[PET-MAD-S 1.6 (machine-learned potential)] AlB2-type YB2 in P6/mmm, La substituting for Y, 1 in 8: energy of substitution = 1.3 eV
[AM05] B2 NiAl, Ge_Al defect, substitution level 1/16 (remark: doubtful: it includes the strain energy of another functional's geometry): energy of substitution = 0.8 eV
[PET-OMAD-S (machine-learned potential)] Ge7Si in P3m1, Ga substituting for Si (site 2 of 2), 1 in 6: energy of substitution = 0.0 eV
[GGA-PBE] trigonal InScYN₃ in P3m1, #156, Ti_Y defect, substitution level 1/4: energy of substitution = 0.8 eV
[SevenNet-0 (machine-learned potential)] GeSi5N8 in R-3m, Sb substituting for Si (4-fold site), 1 in 20: energy of substitution = 4.0 eV
[PBE+D3] CdHgTe2 in R3m, In substituting for Hg, 1 in 7 (remark: doubtful): energy of substitution = -0.3 eV
[GGA-PBEsol] monoclinic PbSbS₂Br in C2/m, #12, As_S defect (4-fold site), substitution level 1/12 (remark: doubtful): energy of substitution = 1.5 eV
[GGA-PBE] δ-MoN in P63mc, O substituting for N (site 2 of 2), 1 in 16: energy of substitution = -1.2 eV
[PET-OMAD-S (machine-learned potential)] ullmannite-type PdSbS in P213, Pb substituting for Sb, 1 in 8: energy of substitution = 0.0 eV
[r2SCAN+SOC] Cu2Sb in P4/nmm, Pb substituting for Sb, 1 in 8 (remark: doubtful: it includes the strain energy of another functional's geometry): energy of substitution = 0.4 eV
[GGA-PBEsol] trigonal ordered Cd₀.₅Hg₀.₅S in P3m1, #156, As_S defect (next to 1 Cd and 3 Hg), substitution level 1/18: energy of substitution = 1.6 eV
[GGA-PBE] rutile IrO₂, N_O defect, substitution level 1/16: energy of substitution = 1.8 eV